First-principles data

Calculations on orthorhombic MgCuLaSe3 (Cmcm) with r²SCAN+rVV10 yield a formation energy of -1.51 eV/atom. Calculations on HfTiO (P3m1) with DFT-r2SCAN yield a volume of 13.8 Å³/atom.